DFT results

- FeLi2N2 (Ibam, No. 72): r2SCAN+rVV10 theoretical E_gap 0.0 eV
- Sc4Ni2InSi4 (C2/m): r²SCAN theoretical E_gap 0.0 eV
- V2Sc3Si4 (P21/c, No. 14): GGA-PBE theoretical E_gap 0.0 eV
- LiOH·4H2O (P1, No. 1): r2SCAN+D4 theoretical E_gap 5.2 eV
- Al2Ni3Co (P-3m1, No. 164): r²SCAN theoretical E_gap 0.0 eV
- CuCsO2 (Cmcm, No. 63): r2SCAN+U theoretical E_gap 1.4 eV
- CsAu(OH)4 (Amm2): r2SCAN+rVV10 theoretical E_gap 3.0 eV
- VTlK2Se4 (I-42m, No. 121): HSE theoretical E_gap 2.1 eV
- ZnSrSbH (Cm, No. 8): HSE theoretical E_gap 1.8 eV
- SnTe2S6 (R-3, No. 148): r2SCAN+rVV10 theoretical E_gap 1.6 eV
- InBiBa2S5 (Cmc21, No. 36): r2SCAN+rVV10 theoretical E_gap 1.8 eV [experiment: optical gap 1.55 eV (powder, 298 K, diffuse reflectance)]
- MnLiNaO2 (P3m1, No. 156): HSE theoretical E_gap 2.9 eV
- HfBi2O4Se (Pc, No. 7): r2SCAN+rVV10 theoretical E_gap 1.4 eV
- Ti2AcLaO6 (Imm2, No. 44): r²SCAN theoretical E_gap 0.0 eV
- BaBeSiO4 (P63): G0W0 with spin-orbit coupling theoretical E_gap 7.6 eV
- La3LiAs2Te3 (P63/mcm, No. 193): GGA-PBE theoretical E_gap 0.0 eV
- ZnYCsTe3 (Cmcm, No. 63): HSE theoretical E_gap 2.2 eV
- Ni4Zr3Ge2Te2 (I-42m, No. 121): r²SCAN theoretical E_gap 0.7 eV
- mercury(I) oxide (C2/c, No. 15): HSE theoretical E_gap 1.1 eV
- Cs2AuInF6 (Fm-3m): HSE theoretical E_gap 2.5 eV
- LiGeBO3 (P-3): HSE theoretical E_gap 4.2 eV
- CsSrThF7 (Imm2): HSE theoretical E_gap 8.3 eV
- Cr2BeS4 (Fd-3m, No. 227): r²SCAN theoretical E_gap 1.6 eV
- cesium hexafluorobismuthate (Fm-3m, No. 225): HSE theoretical E_gap 5.8 eV